| Crystal | Case | Functional | Remark | c-axis longitudinal acoustic velocity with piezoelectric stiffening [km s⁻¹] |
|---|---|---|---|---|
| wurtzite-type AlN with zinc substituted on 8.33% and hafnium on 8.33% of the cation sites | (0001) film at -2% biaxial strain, one quasi-random Al40Zn4Hf4N48 cell | r2SCAN | not checked against measurements | 9.40 |
| wurtzite Al0.75Sc0.25N with substitutional Mg (2.08% of cations) and substitutional O (2.08% of anions) | stress-free, one quasi-random Al35Sc12MgN47O cell | r²SCAN+rVV10 | - | 9.32 |
| La-doped wurtzite Zn0.67Mg0.33O with La on 12.5% of cation sites and charge-compensating vacancies on 6.25% of cation sites | stress-free, one quasi-random Zn23Mg16La6O48 cell | HSE06 | not checked against measurements | 5.92 |
| wurtzite-type AlN with magnesium substituted on 8.33% and hafnium on 8.33% of the cation sites | (0001) film at +3% biaxial strain, one quasi-random Al40Mg4Hf4N48 cell | LDA | not checked against measurements | 8.28 |
| wurtzite GaN with Ca on 16.7% of the cation sites and Si on 16.7% of the cation sites | stress-free, one quasi-random Ga32Ca8Si8N48 cell | r²SCAN+rVV10 | not checked against measurements | 7.62 |
| wurtzite GaN with Y on 33.3% of the cation sites | (0001) film at +1% biaxial strain, one quasi-random Ga32Y16N48 cell | r2SCAN | not checked against measurements | 6.48 |
| wurtzite ZnO doped with 8.33% Ca on the cation sites | (0001) film at +3% biaxial strain, one quasi-random Zn44Ca4O48 cell | r²SCAN+rVV10 | not checked against measurements | 5.81 |
| wurtzite AlN with 25% In on the cation sublattice, the In atoms filling neighboring basal planes in turn | stress-free, Al36In12N48 cell | HSE06 | - | 9.28 |